* dugganite-type Mn<sub>3</sub>Pb<sub>3</sub>P<sub>2</sub>TeO<sub>14</sub>, neutral v<sub>Pb</sub> defect, 46-atom cell: r²SCAN+rVV10 (remark: not the ground state) M<sub>tot</sub> per cell 28 Bohr magnetons, largest on-site spin moment 4.245 Bohr magnetons
* AlGa<sub>6</sub>P<sub>5</sub>As<sub>2</sub> in Cm, neutral v<sub>P</sub> defect (site 5 of 5), 42-atom cell, from the pure elements: PET-OMat-S (machine-learned potential) energy of formation 3.46 eV
* AlHf<sub>2</sub>N(11-20) in R-3m, 4.7 Å film: HSE06 (remark: doubtful: it includes the strain energy of another functional's geometry) γ<sub>surf</sub> 2.01 J m⁻²
* ordered MgTe<sub>0.5</sub>S<sub>0.5</sub> in Cm: HSE06 ΔH<sub>f</sub> -1.24 eV atom⁻¹